First-principles data

1. ordered ScHf1.5Ti3.5N6 (Cmmm, no. 65): r²SCAN optical transmission window width above the lowest-energy plasmon 0.00 eV, spectral bandwidth of optical hyperbolicity 0.00 eV, C* 64, CIE L* 84, CIELAB red–green component -1, b* 64
2. K2TaO3(OH) (Cm, no. 8): at 0 K, r2SCAN largest component of the clamped Pockels tensor 20.10 pm/V, clamped n³r along the optimal direction 124.8 pm/V, maximum clamped n³r/ε (ε along the applied field) 4.69 pm/V
3. Bi2CdS4 (Fd-3m): r2SCAN+D4 cell volume per atom 27 Å3/atom
4. CeCo6Ni6B6 (R-3m): the free ion's multiplets μ_eff (free f ion, 300 K) 2.6 μB